[PBE+D3(BJ)] CaZrO2I2 (P4mm) (remark: without LO-TO splitting): highest Γ-point phonon frequency = 520 cm^-1